{"formula": "In3GaP2Sb2", "sg": "R3m", "case": "neutral In vacancy (next to 4 P), 32-atom cell", "xc": "r2SCAN+D3(BJ)", "density of states N(E) averaged over approximately E_F ± 0.4 eV [states/eV per atom]": 0.258}
{"formula": "Ca3MgCuSe5", "sg": "Imm2", "xc": "HSE06", "density of states N(E) averaged over approximately E_F ± 0.4 eV [states/eV per atom]": 0.256}
{"formula": "Y2FeAl5Ga", "sg": "I4mm", "xc": "PBEsol", "density of states N(E) averaged over approximately E_F ± 0.4 eV [states/eV per atom]": 0.524, "MAE (positive for easy axis) [meV per atom]": 0.001, "K_u [MJ/m³]": 0.006, "mixing energy relative to Y2FeGa6 and Y2FeAl6 in the Fm-3m structure [meV per atom]": 1.415}
{"formula": "RuCo2Ni3Al6", "sg": "I4mm", "xc": "HISS", "density of states N(E) averaged over approximately E_F ± 0.4 eV [states/eV per atom]": 0.166, "spin polarisation of the electronic states near the Fermi level [%]": 5.60, "maximum site-projected spin moment [μB]": 1.522}
{"formula": "Ti4MoAl3", "sg": "P4/mmm", "xc": "HSE06", "density of states N(E) averaged over approximately E_F ± 0.4 eV [states/eV per atom]": 0.552}
{"formula": "NbW3S3Se5", "sg": "Pm", "case": "As incorporated on the S sublattice (As(S)) (site 2 of 3), 1 in 6", "xc": "GFN1-xTB (tight binding)", "density of states N(E) averaged over approximately E_F ± 0.4 eV [states/eV per atom]": 0.596}
{"formula": "TaSi2", "sg": "P3112", "case": "Sb incorporated on the Ta sublattice (Sb(Ta)), 1 in 9", "xc": "r2SCAN", "density of states N(E) averaged over approximately E_F ± 0.4 eV [states/eV per atom]": 0.291}
{"formula": "Hf2CSb", "sg": "R-3m", "case": "B incorporated on the C sublattice (B(C)), 1 in 7", "xc": "BEEF-vdW", "density of states N(E) averaged over approximately E_F ± 0.4 eV [states/eV per atom]": 0.555}
{"formula": "Mo2Rh3Co3", "sg": "P-6m2", "case": "neutral Co-on-Mo antisite (site 2 of 2), 24-atom cell", "xc": "HSE06", "density of states N(E) averaged over approximately E_F ± 0.4 eV [states/eV per atom]": 0.402, "spin polarisation of the electronic states near the Fermi level [%]": 14.96, "net spin magnetic moment per cell [μB]": 18.47, "maximum site-projected spin moment [μB]": 2.459}
{"formula": "Ti4ZnInN2", "sg": "P-6m2", "case": "C incorporated on the N sublattice (C(N)), 1 in 8", "xc": "PBEsol", "density of states N(E) averaged over approximately E_F ± 0.4 eV [states/eV per atom]": 0.468}
{"formula": "BaMgAu", "sg": "P31m", "case": "neutral Mg antisite on the Ba site (Mg(Ba)), 27-atom cell", "xc": "r2SCAN", "density of states N(E) averaged over approximately E_F ± 0.4 eV [states/eV per atom]": 0.604}
{"formula": "Pd7Ag5", "sg": "Pmm2", "xc": "PBEsol", "density of states N(E) averaged over approximately E_F ± 0.4 eV [states/eV per atom]": 0.836}
{"formula": "W2C", "sg": "Pbcn", "case": "P incorporated on the C sublattice (P(C)), 25% P", "xc": "r2SCAN+rVV10+SOC", "density of states N(E) averaged over approximately E_F ± 0.4 eV [states/eV per atom]": 0.483}
{"formula": "TiRuAl5", "sg": "P4/mmm", "case": "Au incorporated on the Ru sublattice (Au(Ru)), 1 in 4", "xc": "MS-PBEl", "density of states N(E) averaged over approximately E_F ± 0.4 eV [states/eV per atom]": 0.412}
{"formula": "BaNiGa2", "sg": "Cmcm", "case": "Ag substituting for Ni, 1 in 8", "xc": "BEEF-vdW", "density of states N(E) averaged over approximately E_F ± 0.4 eV [states/eV per atom]": 0.570}
{"formula": "La3Pt2Si4", "sg": "C2/m", "xc": "OFR2", "density of states N(E) averaged over approximately E_F ± 0.4 eV [states/eV per atom]": 0.583}
{"formula": "Ba4In4As3P", "sg": "Pm", "xc": "LDA", "density of states N(E) averaged over approximately E_F ± 0.4 eV [states/eV per atom]": 0.218}
{"formula": "TiPtS4", "sg": "P-3m1", "case": "neutral S-on-Pt antisite, 36-atom cell", "xc": "rVV10", "density of states N(E) averaged over approximately E_F ± 0.4 eV [states/eV per atom]": 0.295}
{"formula": "Cr3C2", "sg": "Cmcm", "case": "Mo incorporated on the Cr sublattice (Mo(Cr)) (site 2 of 2), 1 in 18", "xc": "v2-sregTM", "density of states N(E) averaged over approximately E_F ± 0.4 eV [states/eV per atom]": 0.780}
{"formula": "AgCuAl3", "sg": "I4mm", "case": "neutral Cu vacancy defect (Vac(Cu)), 45-atom cell", "xc": "SG4", "remark": "doubtful", "density of states N(E) averaged over approximately E_F ± 0.4 eV [states/eV per atom]": 0.346}
{"formula": "C15 NbCr2", "sg": "Fd-3m", "case": "Fe substituting for Cr, 1 in 16", "xc": "rMS-RPBEl", "density of states N(E) averaged over approximately E_F ± 0.4 eV [states/eV per atom]": 1.121}
{"formula": "ScTiO", "sg": "P4/nmm", "case": "neutral O interstitial, 24-atom cell", "xc": "r2SCAN", "density of states N(E) averaged over approximately E_F ± 0.4 eV [states/eV per atom]": 0.627}
{"formula": "A15 V3Co", "case": "Fe incorporated on the vanadium sublattice (Fe(V)), 1 in 24", "xc": "r2SCAN+rVV10", "remark": "doubtful: the average over energy may be far from the value at the Fermi level itself, and can even change the other way", "density of states N(E) averaged over approximately E_F ± 0.4 eV [states/eV per atom]": 1.002}
{"formula": "Sc4BBr3Cl2", "sg": "P-1", "case": "I incorporated on the Br sublattice (I(Br)) (site 1 of 2), 1 in 9", "xc": "r2SCAN+SOC", "density of states N(E) averaged over approximately E_F ± 0.4 eV [states/eV per atom]": 0.379}